Calculated properties

r2SCAN gives Zn₆GeO₈ (P-42m) a net magnetic moment μ of 0.0 Bohr magnetons per atom.
r2SCAN+U gives Cu₄Pt₃O₈ (R-3m) a net magnetic moment μ of 0.0 Bohr magnetons per atom.